First-principles data

At the PBEsol0 level, LiH (Fm-3m) shows a calculated largest eigenvalue gap in the neighborhood of the Fermi level of 4.550 eV and a calculated occupied-unoccupied gap of 4.550 eV.
At the PBE level, an Al3SbAs2(11-20) slab (P3m1) (thickness t = 4.2 Å) shows a mean distance to the closest neighbouring atom of 2.461 Å, a film thickness t from the outermost nuclear positions of 2.997 Å and a shortest nearest-neighbor distance of 2.417 Å.